{"formula": "polar orthorhombic (Pca21) Hf0.75Zr0.25O2", "case": "stress-free, one quasi-random Hf24Zr8O64 cell, lowest unconstrained path found for polarization reversal in 32 formula units", "xc": "HSE06 on r²SCAN+rVV10 geometries", "theoretical band gap (at the transition state) [eV]": 5.9}
{"formula": "diamond cubic Si", "sg": "Fd-3m", "case": "interstitial C next to interstitial O, charge +1, spin 1/2, about Cs symmetry, nucleus: Si with 4 Si at 2.33 to 2.36 Å, 3.16 Å from the atom with the most spin, mean of 2 alike", "xc": "PBEsol on HSE06 geometries", "remark": "sensitive to the k-mesh; the isotropic part lacks core polarization", "isotropic ²⁹Si hyperfine coupling a [MHz]": -14.4, "axial ²⁹Si hyperfine coupling b (A∥ = a + 2b) [MHz]": -3.76}
{"formula": "dissociative electron attachment to gas-phase GaH2I yielding I⁻ and GaH2", "xc": "PBE0-D3(BJ)//ωB97X-D3(BJ)", "remark": "not checked against measurements", "thermochemical threshold energy at 0 K [eV]": 0.32}
{"formula": "fcc metallic rhodium", "case": "diffusion of Rh-site Zr via Rh vacancies, path: the lowest for long-range travel", "xc": "r2SCAN meta-GGA", "remark": "the same calculation in PBEsol missed its lab check", "migration volume (positive if pressure raises the barrier) [Å³]": 3.1, "slope of the migration barrier with tensile biaxial strain in the (111) plane (minimum over orientations) [meV/%]": -108, "slope of the migration barrier with tensile biaxial strain in the (111) plane (maximum over orientations) [meV/%]": -49, "slope of the migration barrier with tensile strain under uniaxial stress along [100] (minimum over orientations) [meV/%]": -140, "slope of the migration barrier with tensile strain under uniaxial stress along [100] (maximum over orientations) [meV/%]": 64}
{"formula": "amorphous InGaZnO4 (cooled at 3 K/ps)", "case": "Ga atom (bonded to 4 O at 1.80 to 1.90 Å) (the lower in coupling of 2 such), defect-free, quenched sample 1", "xc": "LAK on r²SCAN geometries", "remark": "such values missed their lab check; a learned potential made the glass", "quadrupole coupling C_Q of ⁷¹Ga [MHz]": 13.8}
{"formula": "α-cristobalite SiO2(101) surface with 4.9 single silanol groups per nm²", "case": "surface O atom (bonded to Si, and to Hf of the adsorbate; 0.2 Å above the adsorbate-free surface's top heavy atom) beside the adsorbed product of the step O-H* + Hf(MeCp)2Me(OMe) → O-Hf(MeCp)2Me* + MeOH, coverage = 0.61/nm2", "xc": "r²SCAN on r²SCAN+rVV10 geometries", "remark": "the product may have lower forms", "Bader charge of O (ground state) [e]": -1.48, "Bader charge of O (with the core hole, counting its charge) [e]": -0.84}
{"formula": "substitution step from [MoO2(O2)(H2O)2] + H2O2 to [MoO(O2)2(H2O)2] + H2O in water", "case": "ligand, in any protonation state: peroxide", "xc": "PBE0-D3(BJ)/SMD//B3LYP-D4 with no outer waters", "remark": "not checked against measurements, and ωB97M-V/SMD's mean absolute error on binding constants is 8.1 log units", "log10 of the equilibrium constant at 25 °C": 5.6}
{"formula": "a shorted capacitor of wurtzite AlN (0001) between Rh(001) electrodes", "case": "8 cation planes thick, fcc Rh strained to fit the film, abrupt single-domain model", "xc": "RPBE on r²SCAN+rVV10 geometries", "remark": "the same calculation in HSE06 missed its lab check", "electron barrier (interface that the polarization points away from) [eV]": 2.87, "electron barrier (interface that the polarization points toward) [eV]": 2.80, "hole barrier (interface that the polarization points away from) [eV]": 1.47, "hole barrier (interface that the polarization points toward) [eV]": 1.54}
{"formula": "bare W(110)", "case": "HfCl4 adsorbed on a full inhibitor layer of benzotriazole (bound by benzotriazole → C6H5N3*; 2.0 per nm²), 1.48 nm² cell", "xc": "r²SCAN+rVV10", "remark": "not checked against measurements", "molecular adsorption energy (negative if bound) [eV]": -1.43}
{"formula": "Ni-decorated Σ3 (111)[1-10] STGB of BCC Mo", "case": "replacing Mo, 5.82 solute atoms per nm²", "xc": "r²SCAN + Landauer transport", "remark": "this method missed its lab check on pure metals' clean boundaries", "specific resistance added to the clean boundary's [fΩ m²]": -0.141, "specific resistance [fΩ m²]": 0.643, "mean electron reflection probability [%]": 43.8, "Landauer conductance per area [×10¹⁵ S/m²]": 0.6813}
{"formula": "a free-standing (111) film of 5 cation layers cut from polar orthorhombic (Pca21) HfO2", "case": "polar axis c, with 1 × (Cl⁻ added on the positive face and H⁺ added on the negative face) per 45 Å² cell", "xc": "r²SCAN+rVV10", "remark": "not checked against measurements", "mean bond length in cation layer 1 (counted from the polarization's positive face) [Å]": 2.151, "mean bond length in cation layer 2 (counted from the polarization's positive face) [Å]": 2.131, "mean bond length in cation layer 3 (counted from the polarization's positive face) [Å]": 2.131, "mean bond length in cation layer 4 (counted from the polarization's positive face) [Å]": 2.130, "mean bond length in cation layer 5 (counted from the polarization's positive face) [Å]": 2.109}
{"formula": "decomposition of adsorbed SiI2N(C(CH3)(NCH3))(CH3) to adsorbed Me-amd and SiI2 on Ni-terminated δ-phase Ni2Si(100) (lattice parameters b < a < c)", "case": "Me-amd: N,N'-dimethylacetamidinate", "xc": "r²SCAN+rVV10//rev-vdW-DF2", "remark": "the same calculation in rev-vdW-DF2 missed its lab check; the barrier may be too low, as DFT didn't follow the whole path", "activation barrier from the adsorbed reactant [eV]": 0.26}
{"formula": "Ga/Ru(0001) surface alloy with 0.25 ML Ga in the top layer", "xc": "DFT (PBEsol)", "remark": "the added element's arrangement is assumed", "work function [eV]": 4.9}
{"formula": "CH3CH2CH3 adsorbed on the Ni(111) surface", "xc": "detailed balance with unit sticking on rev-vdW-DF2", "remark": "this method missed its lab check on binding energies", "log10 of the desorption rate constant in s⁻¹ (200 °C)": 11.7, "log10 of the desorption rate constant in s⁻¹ (300 °C)": 12.2, "log10 of the desorption rate constant in s⁻¹ (400 °C)": 12.5}
{"formula": "WBe12", "sg": "#139", "case": "structure optimized with r2SCAN", "xc": "PBEsol + Boltzmann transport with a constant mean free path", "remark": "not checked against measurements", "transverse orbital magnetoresistance Δρ/ρ (averaged over three axes, with field times mean free path at 100 T nm) [%]": 3.2, "transverse orbital magnetoresistance Δρ/ρ (averaged over three axes, with field times mean free path at 1000 T nm) [%]": 73, "longitudinal orbital magnetoresistance Δρ/ρ (averaged over three axes, with field times mean free path at 100 T nm) [%]": 1.4, "longitudinal orbital magnetoresistance Δρ/ρ (averaged over three axes, with field times mean free path at 1000 T nm) [%]": 19}
{"formula": "first transition state in the aqueous cleavage of the Si-N bond of SiH2(NH2)-NHSiH3 (a cluster model of hydrogen-rich nitride or polysilazane) by H3PO4", "case": "3 further explicit waters, etchant at 1 mol/L, associative path; at this point: Si-O forms", "xc": "ωB97M-V/SMD//B3LYP-D4", "Si-N Wiberg bond order (bond to the leaving group)": 0.87, "intrinsic atomic orbital charge on the central Si [e]": 1.24, "intrinsic atomic orbital charge on the leaving N [e]": -1.16, "Si-O Wiberg bond order (forming bond)": 0.20}
{"formula": "the reaction cyclo[CH(SiCl2)CHCHCHCH]* → (Cp)* + SiCl2* on Ni/Si-terminated NiSi(010) (axes b < a < c)", "xc": "harmonic transition-state theory on RPBE//rev-vdW-DF2", "log10 of the forward rate constant in s⁻¹ (200 °C)": 3.0, "log10 of the forward rate constant in s⁻¹ (300 °C)": 4.8, "log10 of the forward rate constant in s⁻¹ (400 °C)": 6.0, "log10 of the backward rate constant in s⁻¹ (300 °C, per site at unit coverages)": 1.7}
{"formula": "amorphous Si3N4 with 4.3 NH2 and 4.3 NH per nm²", "case": "reaction [CHO2]* + MoO2Cl2 → Cl* + [CHO2]MoO2Cl at a full inhibitor layer of HCOOH (bound by HCOOH + NH2* → CHO2* + NH3; 4.3 per nm²), less one molecule per cell,, 1.16 nm² cell", "xc": "r²SCAN+rVV10", "remark": "not checked against measurements; an unconfirmed saddle; its edge-sharing tetrahedra may be unusually reactive; one patch of a glass that a learned potential made; the slab has a lower form", "transition-state energy (relative to the separated reactants) [eV]": 0.60, "activation barrier (from the adsorbed state) [eV]": 1.74}
{"formula": "the reaction CH3NCH2* → CH3NCH* + H* on Al-terminated θ-CuAl2(001)", "xc": "optB88-vdW//rev-vdW-DF2", "remark": "the same calculation in rev-vdW-DF2 missed its lab check", "activation barrier from the adsorbed reactant [eV]": 1.22, "energy of the transition state relative to the gas-phase reactant [eV]": -1.23}
{"formula": "the first intermediate in the aqueous cleavage of the In-As bond of In(OH)2(H2O)-AsH2 (a cluster model of InAs) by HF", "case": "3 further explicit waters, etchant at 1 mol/L, a path on which the metal first binds the new group; at this point: with the bond whole and a new group other than water on the metal", "xc": "B3LYP-D4/C-PCM", "In-As distance (bond to the leaving group) [Å]": 2.590, "In-F distance (new bond) [Å]": 2.445, "angle between the new bond and the bond to the leaving group [degrees]": 92}
{"formula": "amorphous In-Ga-Zn oxide (In:Ga:Zn = 1:1:4)", "case": "O atom (neighbours Zn at 1.93 Å (which has 4 O), Zn at 1.95 Å (4 O), Zn at 1.99 Å (4 O), Zn at 2.03 Å (3 O); 2.96 Å from the defect) at an O vacancy (charge 0; the missing O was bonded to 1 In, 1 Ga and 1 Zn; nearest metals In at 1.1 Å, Zn at 1.8 Å, Ga at 2.9 Å, Zn at 3.1 Å and Zn at 3.3 Å)", "xc": "HSE06 ΔSCF on r²SCAN geometries", "remark": "not checked against measurements; a learned potential made the glass", "core-level O 1s binding-energy shift (relative to its element's mean in the defect-free film) [eV]": 0.14}
{"formula": "bare Co(0001)", "case": "surface Co atom (bonded to 9 Co, and to P of the adsorbate; 0.1 Å above the adsorbate-free surface's top heavy atom) beside reacted PH3 (split into PH2 (on Co) and H (on Co)), coverage 1.19 per nm²", "xc": "r²SCAN+rVV10", "remark": "other products may be lower", "shortest bond length Co-Co [Å]": 2.41, "longest bond length Co-Co [Å]": 2.59, "bond length Co-P (to the adsorbate) [Å]": 2.15}
{"formula": "interstitial H at the Σ5 (210)[001] symmetric tilt grain boundary in fluorite NiSi2", "case": "one impurity atom per 1.30 nm²", "xc": "r2SCAN meta-GGA", "remark": "not checked against measurements; the cut leaves faces that lie above the crystal's plain ones", "Rice-Wang change in the work of separation per solute atom (negative if embrittling) (solute at its most stable site on either fracture surface) [eV]": -0.93, "change in the work of separation per area (solute at its most stable site on either fracture surface) [J/m²]": -0.11, "free-surface segregation energy from an interstitial site in bulk NiSi2 (negative if bound) (solute at its most stable site on either fracture surface) [eV]": -2.31}
{"formula": "interstitial F in amorphous In-Ga-Zn-O with an In:Ga:Zn atomic ratio of 1:4:1", "case": "site of a twofold-coordinated fluoride anion at charge -1, F–Ga distances of 1.96 and 2.11 Å, Fermi energy at the conduction band edge, with respect to ½F2", "xc": "HSE06 (relaxed in HSE06)", "remark": "a learned potential made the glass; not checked against measurements; one site in one model", "formation energy (charge -1) [eV]": -3.11}
{"formula": "amorphous multicomponent oxide with In, Ga and Zn cations in a mole ratio of 3:1:2", "case": "O atom (bonded to 1 In, 1 Ga and 1 Zn; 3.83 Å from the defect) at an O vacancy holding one H (charge -1; as H on metal; the missing O was bonded to 3 In and 1 Zn; nearest metals Zn at 1.7 Å, In at 2.1 Å, In at 2.4 Å, In at 2.5 Å and In at 3.5 Å)", "xc": "r2SCAN meta-GGA", "remark": "such values missed their lab check; a learned potential made the glass; it may ionize in a larger cell; metals trap two of the electrons, and in HSE06 such forms are almost never as stable as charge +1; the sign means little, as η is near 1", "quadrupole coupling C_Q of ¹⁷O [MHz]": 4.91, "field-gradient asymmetry η": 0.94}
{"formula": "HCN* → CN* + H* on Co/Si-terminated CoSi2(110)", "xc": "rev-vdW-DF2", "remark": "this method missed its lab check", "activation barrier from the adsorbed reactant [eV]": 0.89, "energy of the transition state relative to the gas-phase reactant [eV]": -0.57}
{"formula": "a (110) superlattice of rutile TiO2 and SnO2", "case": "1 and 1 cation planes in turn, stress-free, space group Pm, the ideal rutile cell's axes a ≤ b, single domain at 0 K and fixed strain", "xc": "r²SCAN+rVV10 with PBEsol's Born charges and ε∞", "remark": "this method missed its lab check; the cell is polar, so this may be a frozen ferroelectric's response; undoped rutile TiO2 comes out much too soft", "permittivity between fields of ±1 MV/cm (normal to the layers)": 22.9, "polarization induced by 1 MV/cm (normal to the layers) [μC/cm²]": 1.94, "energy density stored at 1 MV/cm (normal to the layers) [J/cm³]": 0.97}
{"formula": "gas-phase reaction SnCl3(OiPr) → SnCl2(OiPr) + Cl", "xc": "PBE0-D3(BJ)", "Sn-Cl distance to the leaving ligand in the reactant [Å]": 2.304, "total Wiberg-Mayer bond order to the leaving ligand": 0.82, "relaxed force constant of the bond that breaks [N/m]": 236, "Bader charge on the leaving ligand in the reactant [e]": -0.54, "electronic dissociation energy to unrelaxed fragments [kJ/mol]": 363}
{"formula": "initially bare (10-10)-oriented AlN after a surface uptake of 9.7 × 10¹⁴ HF/cm²", "case": "surface unit cell of 0.93 nm²", "xc": "r²SCAN+rVV10", "remark": "a rebuilt layer, which a real surface needn't reach; from a provisional projection", "mean H-N ICOHP (added H bonded to 1 N) [eV]": -8.80, "mean H-N bond order ICOBI (added H bonded to 1 N)": 0.84}
{"formula": "amorphous Al2O3 with 7.2 OH/nm²", "case": "reaction O-H* + AlMe2(OiPr) → O-AlMe2* + iPrOH (AlMe2(OiPr) = isopropoxodimethylaluminium), 1.11 nm² surface unit cell", "xc": "r²SCAN+rVV10", "remark": "this method missed its lab check on barriers; an unconfirmed saddle; one patch of a glass that a learned potential made; the slab has a lower form", "transition-state energy (relative to the separated reactants) [eV]": -2.41}
{"formula": "copper", "sg": "#225", "case": "decohesion at a (111) layer of zirconium atoms substituting for copper, Γ_Zr = 4.52 nm⁻² (1 per 4 primitive 2D cells), cell charge q = 0, cut between atomic planes spaced by 2.06 Å, post-cleavage state with Zr on the geometry-optimized surface", "xc": "r2SCAN meta-GGA", "work function (of the face with Zr) [eV]": 3.0}
{"formula": "clean TiN(100)", "case": "reaction [C6H6N]* + Ru(dmbd)(CO)3 → [C6H6N]Ru(dmbd)(CO)2* + CO (Ru(dmbd)(CO)3 = tricarbonyl(2,3-dimethylbutadiene)ruthenium) at a full inhibitor layer of aniline (bound by aniline → C6H6N* + ½ H2; 4.5 per nm²), 1.78 nm² surface unit cell", "xc": "optB88-vdW//r²SCAN+rVV10", "remark": "not checked against measurements; from a constrained structure, not a true saddle", "transition-state energy (relative to the separated reactants) [eV]": 4.31}